r²SCAN with spin–orbit coupling gives Pb$_4$Zr$_3$TiO$_{12}$ (PZT 75/25) (space group I4mm, #107) a spin splitting of the valence band of 7 meV, an energy separation of the spin-split conduction bands of 12 meV and a spin-splitting strength α in the conduction band of 0.37 eV Å.